Calculated properties

compound & system & method & remark & reaction energy (each species adsorbed separately) [eV] \\
\hline
reaction Co(tmeda)Cl2* + Si* → Co(tmeda)Cl* + SiCl* on Si-terminated CoSi2(111) & tmeda: tetramethylethylenediamine & optB88-vdW//rev-vdW-DF2 & this method puts whole depositions too far uphill & -0.63 \\